Simulation summary

crystal & symmetry & system & theory & E_surf [J/m2] \\
\hline
Al6WNb(010) surface & C2/m & 7.7 Å film & GGA-PBEsol & 1.98 \\
Ca2PbSnO6 & P21/c & (010) surface, 8.7 Å film & GGA-PBEsol & 1.19 \\